Computed values

CsSrCO3F [P-6m2, No. 187] by HSE06+BSE → E_b (lowest direct exciton) 1.904 eV, refractive index at λ = 589 nm from the Bethe–Salpeter equation 1.690
SnCl3Br [Pmn2_1, No. 31] by HSE06+BSE → E_b (lowest direct exciton) 1.914 eV, spectral position of the lowest-energy bright exciton 2.967 eV
1T-HfS2 [P-3m1, No. 164] by HSE06+BSE → E_b (lowest direct exciton) 0.260 eV, spectral position of the lowest-energy bright exciton 2.494 eV
SiCl3 [R-3, No. 148], +2.25% shear strain between [1-100] and [11-20] by HSE06+BSE → E_b (lowest direct exciton) 2.078 eV, spectral position of the lowest-energy bright exciton 4.442 eV, refractive index at λ = 589 nm from the Bethe–Salpeter equation 1.755
N [C2/m, No. 12], at 0.5 GPa by HSE06+BSE → E_b (lowest direct exciton) 6.046 eV, spectral position of the lowest-energy bright exciton 7.591 eV, refractive index at λ = 589 nm from the Bethe–Salpeter equation 1.427; vs lab value: N2 (solid) at ambient pressure: refractive index = 1.22 (4 K)
ZrP2O6H2 [P-3m1], -0.8% biaxial strain in the (0001) plane by HSE06+BSE → E_b (lowest direct exciton) 1.207 eV, spectral position of the lowest-energy bright exciton 5.539 eV, refractive index at λ = 589 nm from the Bethe–Salpeter equation 1.816
Rb3AlF6 [I4/mmm, No. 139], on the lattice of Cs3AlF6 by G0W0+BSE → E_b (lowest direct exciton) 1.525 eV, refractive index at λ = 589 nm from the Bethe–Salpeter equation 1.370
CSe2 [Pa-3, No. 205] by evGW0+BSE → E_b (lowest direct exciton) 2.534 eV, refractive index at λ = 589 nm from the Bethe–Salpeter equation 1.865
CsLiZrF6 [P312, No. 149], +3% biaxial strain in the (0001) plane by G0W0+BSE → E_b (lowest direct exciton) 3.772 eV, spectral position of the lowest-energy bright exciton 7.920 eV, refractive index at λ = 589 nm from the Bethe–Salpeter equation 1.446
C3H12AlN [R3m], at 1 GPa by HSE06+BSE → E_b (lowest direct exciton) 1.859 eV, spectral position of the lowest-energy bright exciton 4.983 eV, refractive index at λ = 589 nm from the Bethe–Salpeter equation 1.708
Sr2Sb2O7 [C2/m] by HSE06+BSE → E_b (lowest direct exciton) 1.313 eV, spectral position of the lowest-energy bright exciton 3.261 eV, refractive index at λ = 589 nm from the Bethe–Salpeter equation 1.877
KCN [Cc, No. 9], at 0.5 GPa by HSE06+BSE → E_b (lowest direct exciton) 3.047 eV, spectral position of the lowest-energy bright exciton 4.052 eV, reflectivity R(λ = 589 nm) 5.142 %, n at 589 nm 1.587; vs lab value: KCN (cubic, Fm-3m) at ambient pressure: refractive index = 1.41 (at 589 nm)